## ferroelectric LiTaO<sub>3</sub>, substitutional carbon on the tantalum site
DD-RSH-CAM results
remark: this method missed its lab check
upper limit of the stable charge-state range: 3 e
lowest stable charge state: -1 e

## diamond cubic Si in Fd-3m, Hf on Si's site
DD-RSH-CAM results
remark: a charge may not be stable
upper limit of the stable charge-state range: 2 e